First-principles data

Formula & Space group & Case & Method & Remark & Highest zone-center phonon [cm⁻¹] & expt. \\
\hline
orthorhombic ordered GeS1.5Te0.5 & #31 & - & r2SCAN+rVV10 & without LO-TO splitting & 413 & - \\
rhombohedral alite (Ca3SiO5) & - & - & DFT-r2SCAN & without LO-TO splitting & 972 & - \\
tetragonal ordered Hf0.5Zr0.5IrAs & #115 & - & PET-OMat-S (machine-learned potential) & without LO-TO splitting & 237 & - \\
tetragonal HgNiYGe2 & #119 & (001) in-plane biaxial strain of +1.5% & MACE-MPA-0 (machine-learned potential) & without LO-TO splitting & 235 & - \\
cubic GaPdYMg & #216 & - & DFT-HSE06 & without LO-TO splitting & 222 & - \\
monoclinic ZnPbSeTe & #9 & - & PET-OMAD-S (machine-learned potential) & without LO-TO splitting & 207 & - \\
rhombohedral ordered Cd0.5Zn0.5Te & #160 & - & DFT-PBEsol & without LO-TO splitting & 185 & - \\
CoPtO2 delafossite & - & (0001) in-plane biaxial strain of +1.2% & DFT-PBEsol & without LO-TO splitting & 709 & unstrained CoPtO2 (delafossite, R-3m): highest zone-centre phonon = 728 cm⁻¹ (A1g, highest of Raman-active modes only, Raman scattering) \\